DFT results

DFT (r2SCAN) gives Ba<sub>2</sub>RuFeO<sub>6</sub> (Fm-3m, cubic) (+0.75% [111] uniaxial strain) a magnetization M of 0.80 μ_B/atom.
hybrid DFT (HSE06) predicts that HfTi<sub>2</sub>Cr<sub>2</sub>N<sub>5</sub> (R3m, rhombohedral) (ordered, space group R3m, 10% unlike pairs) (remark: not the ground state) has a magnetization M of 0.46 μ_B/atom.
hybrid DFT (HSE06) gives AgFe<sub>2</sub>SbTe<sub>4</sub> (I-42m, tetragonal) (remark: not the ground state) a magnetization M of 1.00 μ_B/atom.
PBEsol+SOC predicts that EuNi<sub>2</sub>Sb<sub>2</sub> (I4/mmm, tetragonal) has a magnetization M of 1.36 μ_B/atom.
DFT-PBEsol gives Mn<sub>3</sub>P (P6<sub>3</sub>22, hexagonal) (remark: not the ground state) a magnetization M of 1.30 μ_B/atom.
DFT (r2SCAN) predicts that BaCoBi<sub>2</sub> (Cmcm, orthorhombic) (FM spin arrangement) has a magnetization M of 0.33 μ_B/atom.
DFT-PBEsol predicts that RbIrSbO<sub>6</sub> (P312, trigonal) ([11-20], [0001] shear strain component = +1.8%) has a magnetization M of 0.17 μ_B/atom.
optB86b-vdW gives Rh<sub>2</sub>CoPb (I4/mmm, tetragonal) a magnetization M of 0.53 μ_B/atom.
LDA+U gives hexagonal plutonium(III) oxide a magnetization M of 2.00 μ_B/atom.
DFT-PBEsol predicts that YMnC (P4<sub>2</sub>/mmc, tetragonal) (remark: not the ground state) has a magnetization M of 0.70 μ_B/atom.
rVV10 predicts that C<sub>4</sub>H<sub>24</sub>Cl<sub>2</sub>N<sub>8</sub>NiO<sub>8</sub>Te<sub>4</sub> (P-1, triclinic) has a magnetization M of 0.03 μ_B/atom.
DFT-PBEsol gives Mn<sub>3</sub>Co<sub>4</sub>Pt (P-4m2, tetragonal) ([100], [001] shear strain component = +3%) (remark: doubtful: a reported test of magnetic order or of stability may not show what is said of it) a magnetization M of 0.25 μ_B/atom.
DFT-PBEsol gives CoPt (P-3m1, trigonal) a magnetization M of 1.04 μ_B/atom. Experimentally, CoPt (tetragonal, P4/mmm) has a saturation moment per atom of 1.18 μB.
MGGAC predicts that NbTa<sub>3</sub>Co<sub>7</sub>Cu (P3m1, trigonal) has a magnetization M of 0.83 μ_B/atom.
DFT (r2SCAN) gives RuCo (Pmma, orthorhombic) a magnetization M of 0.75 μ_B/atom.
DFT (r2SCAN) predicts that CoNi<sub>5</sub> (P-62m, hexagonal) has a magnetization M of 0.92 μ_B/atom.
r²SCAN-L predicts that BaCu<sub>3</sub>O<sub>4</sub> (Cmmm, orthorhombic) (+0.75% [001] uniaxial strain) (remark: doubtful) has a magnetization M of 0.12 μ_B/atom.
hybrid DFT (HSE06) gives La<sub>2</sub>RuAlO<sub>6</sub> (R-3, rhombohedral) a magnetization M of 0.10 μ_B/atom.
optB88-vdW gives Ag<sub>2</sub>MnSnS<sub>4</sub> (I-4, tetragonal) a magnetization M of 0.00 μ_B/atom.
hybrid DFT (HSE06) predicts that orthorhombic vanadium iron arsenide (VFeAs₂) (No. 26) (two-up, two-down spin sequence) has a magnetization M of 0.00 μ_B/atom.
r²SCAN+D3(BJ) predicts that HfTiVS<sub>6</sub> (P312, trigonal) has a magnetization M of 0.11 μ_B/atom.
rev-vdW-DF2 gives VTe<sub>2</sub> (vanadium(IV) telluride) (P-6m2, hexagonal) a magnetization M of 0.30 μ_B/atom.
revTPSS predicts that Mn<sub>3</sub>Fe<sub>2</sub>Pt (P3m1, trigonal) (remark: not the ground state) has a magnetization M of 2.78 μ_B/atom.
DFT-PBEsol gives ZrFeRu4 (F-43m) a magnetization M of 0.71 μ_B/atom.